According to r2SCAN ΔSCF on r2SCAN+rVV10 geometries, a surface Ni atom (bonded to 6 Si; 2.0 Å below the surface's top heavy atom; one of 4 alike) of bare Pnma-NiSi(010) (shortest cell edge along b) (remark: its lab check passed, but had no case like this; the thin slab distorts; the surface is metastable, as it has a lower form) has a binding energy offset of the nickel 2p3/2 photoemission peak from the substrate's own peak of -0.19 eV, a Ni 2p3/2 initial-state shift vs. the substrate line of -0.24 eV and a final-state component of the Ni 2p3/2 CLS (referenced to the substrate line) of 0.05 eV.